Calculated properties

HfCp(NMe2)3 adsorbed on Si(100)-(2×1), with one NH2 and one H on each dimer, and every NH2 on the same side of the row, coverage 0.85 per nm², intact by r2SCAN+rVV10 -> deformation energy of the surface 0.05 eV, deformation energy of the adsorbate 0.04 eV, interaction energy of the deformed adsorbate and surface -0.83 eV, nonlocal dispersion term of the adsorption energy -0.55 eV
iPrOH adsorbed on Ge(100)-(2×1), with one OH and one H on each dimer, and every OH on the same side of the row, coverage 0.78 per nm², intact by r2SCAN+rVV10 -> deformation energy of the surface 0.06 eV, deformation energy of the adsorbate 0.01 eV, interaction energy of the deformed adsorbate and surface -0.93 eV, nonlocal dispersion term of the adsorption energy -0.23 eV